## CuTiVS₄ [Pmma]
r²SCAN results
formation energy per atom: -1.2 eV/atom

## La₂Ni₄IrSn₃ [P-4m2]
r²SCAN results
formation energy per atom: -0.5 eV/atom

## θ-Cr₇Al₄₅
r²SCAN results
formation energy per atom: -0.1 eV/atom

## VNi2PdPt [P21/m]
r²SCAN results
formation energy per atom: -0.2 eV/atom

## Nd₂Fe₂Si₂C [C2/m]
r²SCAN results
formation energy per atom: -0.5 eV/atom

## La5Ir2Zn5 [C2/m]
r²SCAN results
formation energy per atom: -0.5 eV/atom

## Hg₃Br₅F [P-1]
r2SCAN+rVV10 results
formation energy per atom: -0.7 eV/atom

## BiInSnCl₆ [P-31c]
r2SCAN+rVV10 results
formation energy per atom: -1.1 eV/atom

## BaYPd₁₀ [Pmmm]
r²SCAN results
formation energy per atom: -0.4 eV/atom

## HfNi₂Zn [Fm-3m]
r²SCAN results
formation energy per atom: -0.4 eV/atom

## MnPdSb₄ [P2/m]
r²SCAN results
formation energy per atom: -0.2 eV/atom

## Na2SrI2Br2 [C2/m]
r2SCAN+rVV10 results
formation energy per atom: -1.8 eV/atom

## ScTa₂O₆ [P321]
r²SCAN results
formation energy per atom: -3.2 eV/atom

## Mg₄NiIr [P4/mmm]
r²SCAN results
formation energy per atom: -0.2 eV/atom

## Y₈Ru [P-62m]
r²SCAN results
formation energy per atom: -0.1 eV/atom

## YbHgPb [P6₃/mmc]
r²SCAN results
formation energy per atom: -0.4 eV/atom

## PbGaBrCl₄ [C2/m]
r2SCAN+rVV10 results
formation energy per atom: -1.3 eV/atom

## C₅H₉N₉ [P2₁/m]
r2SCAN+rVV10 results
formation energy per atom: 0.1 eV/atom

## Ba₃Tc₂O₉ [R-3m]
r²SCAN results
formation energy per atom: -2.4 eV/atom

## Cu₃(SeO₃)₂Cl₂ [P-1]
r2SCAN+U results
formation energy per atom: -0.9 eV/atom

## V₅Mo₄Co [P4/mmm]
r²SCAN results
formation energy per atom: -0.1 eV/atom

## YbMn2 [Ama2]
r²SCAN results
formation energy per atom: 0.0 eV/atom

## Sr₄Pd [I4/mmm]
r2SCAN+rVV10 results
formation energy per atom: -0.3 eV/atom

## Y5AlGe5 [Cmcm]
r²SCAN results
formation energy per atom: -0.9 eV/atom

## YRhGe₃ [I4mm]
r²SCAN results
formation energy per atom: -0.7 eV/atom

## Rb₂Mg(SeO₃)₂ [R-3m]
r²SCAN results
formation energy per atom: -1.7 eV/atom

## LaInGeSe4 [P21]
r2SCAN+rVV10 results
formation energy per atom: -1.1 eV/atom

## C₁₈H₆Br₂Cl₆N [P-1]
r2SCAN+rVV10 results
formation energy per atom: 0.0 eV/atom

## MnGe₂ [I4/mcm]
r²SCAN results
formation energy per atom: 0.1 eV/atom

## Cr₂Ni₅Rh₂ [C2/m]
r²SCAN results
formation energy per atom: 0.0 eV/atom

## Na₃Cd₂PtO₆ [C2/m]
r²SCAN results
formation energy per atom: -1.3 eV/atom

## In₂MoTeO₈ [Cmmm]
r²SCAN results
formation energy per atom: -1.7 eV/atom